DFT (PBEsol) predicts that Zr2N2S in P-3m1 (+1.2% biaxial strain in the (11-20) plane) has an electron effective mass of 0.42 mₑ.
rev-vdW-DF2 gives W₄S₃Se₅ in #156 (-1% (0001) biaxial strain) an electron effective mass of 0.49 mₑ.